Calculated properties

tetragonal Ag2BeSiTe4 (I-4)
functional: r²SCAN+rVV10
heat of formation: -0.2 eV per atom

orthorhombic CePdIn4 (Cmcm)
functional: DFT (r2SCAN)
heat of formation: -0.6 eV per atom